Calculated properties

- Ni2Si (Pnma), scandium diffusion by exchange with a vacancy, on Ni's site, paired with a vacancy of Ni, axes b < a < c: r²SCAN (remark: this method missed its lab check) Q at fixed vacancy concentration 1.56 eV
- IrAl (Pm-3m), scandium diffusion by exchange with a vacancy, on Ir's site, paired with a vacancy of Ir: optB86b-vdW on r²SCAN geometries (remark: the same calculation in r2SCAN missed its lab check; may not be converged with the cell's size; an upper bound) Q at fixed vacancy concentration 4.32 eV
- RuAl (Pm-3m), germanium diffusion by exchange with a vacancy, starting from Ge on Ru's site and a vacancy of Ru, whose lowest pair has Ge moved to Al's site: r²SCAN (remark: this method missed its lab check; an upper bound) Q at fixed vacancy concentration 1.66 eV
- Ta2N (P-31m), Zn migration by the vacancy mechanism, on Ta's site, paired with a vacancy of Ta: PBEsol on r²SCAN geometries (remark: the same calculation in r2SCAN missed its lab check) Q at fixed vacancy concentration 3.42 eV
- ScAl (Pm-3m), In migration by the vacancy mechanism, on Al's site, paired with a vacancy of Al: optB86b-vdW on r²SCAN geometries (remark: the same calculation in r2SCAN missed its lab check; an upper bound) Q at fixed vacancy concentration 2.42 eV
- Ru2Al3 (I4/mmm), bismuth diffusion by exchange with a vacancy, on Al's site, paired with a vacancy of Al: RPBE on r²SCAN geometries (remark: the same calculation in r2SCAN missed its lab check; an upper bound) Q at fixed vacancy concentration 0.86 eV
- ZrSi2 (Cmcm), gallium diffusion by exchange with a vacancy, on Si's site, paired with a vacancy of Si, axes c < a < b: PBEsol on r²SCAN geometries (remark: the same calculation in r2SCAN missed its lab check) Q at fixed vacancy concentration 1.25 eV
- TiSi (Pnma), zirconium diffusion by exchange with a vacancy, on Ti's site, paired with a vacancy of Ti, axes b < c < a: RPBE on r²SCAN geometries (remark: the same calculation in r2SCAN missed its lab check) Q at fixed vacancy concentration 3.20 eV